First-principles data

LDA gives monoclinic BiAsSe in No. 12 (1 GPa) (remark: without LO-TO splitting) a top zone-centre optical mode of 207 1/cm.
r²SCAN gives orthorhombic La2Co4Ge3As in No. 38 a lowest Γ-point phonon frequency excluding acoustic modes (imaginary reported as negative) of 95.33 1/cm.
r²SCAN gives Mg7Ga in Fm-3m a formation energy per atom of 0.0 eV per atom.
HSEsol gives CaInVF6 in P312 (-2.25% uniaxial strain along [0001], other dimensions held) a lowest Γ-point phonon frequency excluding acoustic modes (imaginary reported as negative) of 54.26 1/cm.